Calculated properties

With MACE-MPA-0 (machine-learned potential), we obtain for TaNb$_{4}$C$_{4}$ in I4/m, tetragonal a formation energy per atom of -0.59 eV per atom.
Calculations on In$_{5}$PBi$_{2}$Sb$_{2}$ in I$\bar{4}$m2, tetragonal with N12 (remark: doubtful: it includes the strain energy of another functional's geometry) yield a formation energy per atom of 0.03 eV per atom.
With rev-vdW-DF2, we obtain for WNb3Se8 in P-6m2 a formation energy per atom of -0.78 eV per atom.
With HSE06, we obtain for Co$_{4}$CaSrAs$_{4}$ in I422, tetragonal (remark: doubtful: it includes the strain energy of another functional's geometry) a formation energy per atom of -0.12 eV per atom.
With optB86b-vdW, we obtain for W$_{3}$Ta$_{2}$Nb$_{3}$ in Immm, orthorhombic (remark: doubtful: it includes the strain energy of another functional's geometry) a formation energy per atom of -0.03 eV per atom.
Calculations on SrAu2 in P6/mmm with RPA@r²SCAN yield a formation energy per atom of -0.69 eV per atom.
Calculations on WHfS$_{2}$Te$_{2}$ in P3m1, trigonal with vdW-DF (remark: doubtful: it includes the strain energy of another functional's geometry) yield a formation energy per atom of -0.66 eV per atom.
With LAK, we obtain for GaAgSe$_{2}$ in P4$_{2}$/m, tetragonal a formation energy per atom of -0.50 eV per atom. Experiment gives GaAgSe2 (I-42d) a formation enthalpy of -0.6203 eV/atom (298 K, EMF).
With r²SCAN+SOC, we obtain for Y4SnPTe2 in Imma (C2/m order with 46% unlike pairs) (remark: doubtful: it includes the strain energy of another functional's geometry) a formation energy per atom of -1.53 eV per atom.
Calculations on Fe$_{3}$Mo in Pm$\bar{3}$m, cubic with r2SCAN (remark: doubtful) yield a formation energy per atom of 0.36 eV per atom.
Calculations on ZrTaHf$_{2}$S$_{8}$ in P3m1, trigonal with vdW-DF-C09 yield a formation energy per atom of -1.76 eV per atom.
With RPA@r²SCAN, we obtain for Ti$_{3}$Ge in Pm$\bar{3}$n, cubic a formation energy per atom of -0.40 eV per atom.
Calculations on FeCoY$_{2}$CSi$_{2}$ in Cm, monoclinic with r2SCAN yield a formation energy per atom of -0.68 eV per atom.
With r2SCAN, we obtain for Pb$_{3}$Sn$_{3}$STe$_{5}$ in Cm, monoclinic a formation energy per atom of -0.40 eV per atom.
With LDA, we obtain for Co$_{3}$MnHf$_{2}$ in P6$_{3}$/mmc, hexagonal (remark: not the ground state; doubtful) a formation energy per atom of -0.43 eV per atom.
With r2SCAN, we obtain for In$_{3}$AuSr in I4mm, tetragonal a formation energy per atom of -0.57 eV per atom.